Simulation summary

Calculations on the gas-phase silylation Sc(Me-amd)Cp2 + Si2H6 → Sc(SiH3)Cp2 + SiH3N(C(CH3)(NCH3))(CH3) (Me-amd: N,N'-dimethylacetamidinate) with transition-state theory with Eckart tunneling on r2SCAN-D4//ωB97X-D3(BJ) (remark: not checked against measurements; part of the path wasn't followed, so the barrier may be higher) yield a log10 of the rate constant in cm³ molecule⁻¹ s⁻¹ (100 °C, high-pressure limit) of -30.6, a log10 of the rate constant in cm³ molecule⁻¹ s⁻¹ (200 °C, high-pressure limit) of -27.8, a log10 of the rate constant in cm³ molecule⁻¹ s⁻¹ (300 °C, high-pressure limit) of -25.9 and a log10 of the rate constant in cm³ molecule⁻¹ s⁻¹ (400 °C, high-pressure limit) of -24.5.
Calculations on one CH₄ molecule on a suspended 1H-MoS₂ monolayer with a nanopore of one ring, three Mo and three S columns missing (chemisorbed) with r2SCAN+rVV10 (remark: one such state, which may not be the lowest) yield a largest displacement of an atom of the sheet of 0.11 Å, a net spin moment of 0.00 μB, a size of the largest atomic moment that opposes the main one (in its PAW sphere) of 0.60 μB and a size of the largest atomic moment (in its PAW sphere) of 0.60 μB.
Calculations on the Pᵢ defect in Ni [Fm-3m] (ferromagnetic, PH₃ and H₂ partial pressures of 1 bar each, assuming no compound formation) with PBEsol on rescaled RPBE geometries (remark: not checked against measurements) yield a log10 of the solubility in P atoms per host atom (100 °C) of -14.5, a log10 of the solubility in P atoms per host atom (400 °C) of -7.9 and a log10 of the solubility in P atoms per host atom (800 °C) of -4.6.
Calculations on a nearest-neighbor Hf_Ga–Be_Ga pair in β-Ga₂O₃ [C2/m] (lowest-energy structure taken separately for each charge) with DD-r2SCAN (remark: not checked against measurements) yield a lowest principal value of the elastic dipole (positive if it expands the crystal) (charge 0) of -2.2 eV, a middle principal value of the elastic dipole (positive if it expands the crystal) (charge 0) of -0.6 eV and a highest principal value of the elastic dipole (positive if it expands the crystal) (charge 0) of 0.2 eV.
With LAK on r2SCAN geometries, we obtain for an In atom (bonded to 5 O; 3.91 Å from the defect) at an O vacancy holding two H (charge 0; as two H on metals; the missing O was bonded to 3 In and 1 Zn; nearest metals In at 2.2 Å, Zn at 2.2 Å, In at 2.3 Å, In at 2.5 Å and Ga at 3.2 Å) in a-InGaZnO (In:Ga:Zn = 4:1:1) (remark: such values missed their lab check, which had only other elements; a learned potential made the glass) a quadrupole coupling C_Q of ¹¹⁵In of 165 MHz.
With r2SCAN+rVV10//rev-vdW-DF2, we obtain for the reaction MoCp(CO)2(NO)* → MoCp(CO)(NO)* + CO* on Mo(110) precovered with 6.8 O per nm² (in-plane cell area 1.75 nm²) (remark: the same calculation in rev-vdW-DF2 missed its lab check on clean surfaces' barriers; the barrier may be too high, as the path starts above the reactants' lowest state) an energy of the transition state relative to the gas-phase reactant of -5.20 eV and an energy of the transition state less that on the clean surface, both relative to the gas of 1.03 eV.
Calculations on a single Zr atom adsorbed on Ru(10-10) with transition-state theory on RPBE with PBEsol's prefactor (remark: the same calculation in r2SCAN+rVV10 missed its lab check on barriers; the program warned about an electronic state; the slab's magnetism may be an artefact; only a scale, as the barrier is under 3 kT) yield a rate per path of hopping in the easiest direction (25 °C) of 1.2e+11 s⁻¹, a rate per path of hopping in the easiest direction (100 °C) of 1.9e+11 s⁻¹, a rate per path of hopping in the easiest direction (250 °C) of 3.1e+11 s⁻¹ and a rate per path of hopping in the easiest direction (400 °C) of 4.2e+11 s⁻¹.
With DFT-LDA, we obtain for a ZrSe₂-supported SnSSe layer (Se-Sn-S bottom to top) in the registry halfway between AbC AcB and AbC BaC (stacking sequence read from the bottom up, capital letters denote anions, lattice-matched by strain) (remark: not checked against measurements; rough, as the gap is nearly or fully closed) an energy relative to AbC AcB stacking of 30.80 meV per unit cell, an interlayer spacing between the facing atomic planes of 2.991 Å and an electrostatic potential step (vacuum above minus below) of -233.9 mV.
With ωB97X-D3(BJ), we obtain for the prereaction complex for gas-phase formation of Al(CH₃CH₂O)F₂ and HF from AlF₃ and CH₃CH₂OH by protonolysis (spin multiplicity 1) a H-F distance (bond that the reaction forms) of 2.56 Å and a H-F Mayer bond order (bond that the reaction forms) of 0.00.
With r²SCAN, we obtain for an O atom (bonded to 1 Ga and 3 Zn; 3.97 Å from the defect) at an O vacancy (charge 0; the missing O was bonded to 1 Ga and 3 Zn; nearest metals Zn at 1.4 Å, Ga at 1.7 Å, Zn at 1.9 Å, Zn at 2.4 Å and Zn at 3.4 Å) in a-GaZnO (Ga:Zn = 1:2) (remark: not checked against measurements; a learned potential made the glass; with the core hole its sign may differ) an initial-state O 1s binding-energy shift (relative to its element's mean in the defect-free film) of 0.06 eV and an initial-state O 1s binding-energy shift (relative to the same atom without the defect) of 0.09 eV.
Calculations on an adsorbed Ir monomer at a type-B step (triangular microfacet) on Zr(0001) with GGA-PBEsol yield a distance to the nearest Zr atom (at the step's foot) of 2.50 Å and a magnitude of its Hirshfeld spin moment (at the step's foot) of 0.00 μB.
Calculations on the CH₃OH* → CH₃O* + H* step on rhodium(111) carrying 2.5 preadsorbed N,N'-dimethylacetamidinate (Me-amd) ligands per nm² (1.57 nm² cell, Me-amd: N,N'-dimethylacetamidinate) with r2SCAN+rVV10//rev-vdW-DF2 (remark: the same calculation in rev-vdW-DF2 missed its lab check on clean surfaces' barriers; any barrier to entering the layer is left out; the slab's lower magnetic state isn't used) yield an energy of the transition state relative to the gas-phase reactant of -0.12 eV.